DFT results

Calculations on YKSiS4 in P21, #4 with r2SCAN yield an energy spacing of the two uppermost valence bands of 0.01 eV.
With r2SCAN, we obtain for Zn5Ti3 in Cmmm, #65 a formation energy per atom of -0.20 eV per atom.
With r2SCAN+rVV10, we obtain for AgCeBaSeS2 in Cmcm, #63 a conduction-band density-of-states effective mass of 1.3 mₑ, a NC (300 K) of 3.7e+19 per cm³, a spacing of the two lowest conduction bands in the spin channel of the CBM of 0.10 eV, a hole density-of-states effective mass of 25 mₑ, an effective valence band density of states (300 K) of 3.2e+21 per cm³ and a separation of the two highest valence bands in the VBM spin channel of 1.29 eV.
With r2SCAN+rVV10, we obtain for PdGeTeS2 in C2/m, #12 a number of 4d electrons per palladium atom in filled states of 9.1, a centre of gravity of the occupied Pd 4d states with respect to the top of the valence band of -2.40 eV, a number of 4s electrons per germanium atom in filled states of 1.3, a centre of gravity of the occupied Ge 4s states with respect to the top of the valence band of -9.89 eV, a number of 4p electrons per germanium atom in filled states of 2.2 and a number of 5s electrons per tellurium atom in filled states of 1.8.
With r2SCAN+rVV10, we obtain for Y3La4SrTe8 in R-3m, #166 a CIELAB lightness L* of 47, a CIELAB a* (+ red, − green) of 23, a CIELAB yellow-blue coordinate b* of 7 and a C* of 24.
Calculations on Cu7Pt in Fm-3m, #225 with r2SCAN yield an EFG Vzz (Pt) of 0.00 ×10²¹ V/m².
With r2SCAN+rVV10, we obtain for CsScSiS4 in P21/m a conduction-band effective mass of 1.60 mₑ.
Calculations on CoGaRhS4 in P4122 with r2SCAN yield an average atomic basin volume of cobalt from Bader analysis of 9.6 Å3, an average atomic basin volume of gallium from Bader analysis of 14.0 Å3, an average atomic basin volume of rhodium from Bader analysis of 13.8 Å3 and an average atomic basin volume of sulfur from Bader analysis of 20.3 Å3.
Calculations on the Mössbauer hyperfine parameters of 155Gd in TlCu4Gd in F-43m, #216 with r2SCAN yield a Gd Mössbauer isomer shift with respect to a source in SmPd3 of 0.33 mm/s, an e²qQ for Gd of -0.01 mm/s, an EFG Vzz (Gd) of -0.027 ×10²¹ V/m² and an EFG asymmetry parameter η at the Gd site of 0.00.
With HSE06, we obtain for TiCuAgS3 in P21/m, #11 a computed minimum direct band gap of 0.99 eV and a computed band gap with SOC of 0.99 eV.
Calculations on Sr2PdAu3Sn4 in P-4m2 with r2SCAN yield an electronic density of states N(EF) with SO coupling of 0.44 per eV per atom.
With GW (G0W0@r2SCAN), we obtain for GaAlS3 in Cc a computed minimum direct band gap of 3.95 eV, a QP weight at the VBM of 0.77, a quasiparticle renormalization factor Z at the CBM of 0.80, a computed band gap with SOC of 3.95 eV and a computed lowest direct energy gap with spin–orbit effects of 3.95 eV.
With r2SCAN, we obtain for IrZrSr2O6 in P21/c, #14 an electronic DOS at the Fermi energy of 0.36 per eV per atom.
In experiments on O2 (solid), the refractive index is 1.25 (4 K). With r2SCAN+rVV10 shifted to the HSE06 gap, we obtain for oxygen in P42/mnm, #136 a n⊥c (λ = 589 nm) of 1.50 and a c-axis refractive index at 589 nm of 1.47.
With r2SCAN, we obtain for Co2Sr2Si2C in C2/m, #12 a V/N of 18.4 Å³/atom.
Calculations on Mo3V3B4 in Amm2, #38 with r2SCAN yield an absorption cross section per unit volume of a small sphere in water from 400 to 700 nm of 11 μm²/μm³ and an absorption cross section per unit volume of a small sphere in water from 700 to 1350 nm of 4.0 μm²/μm³.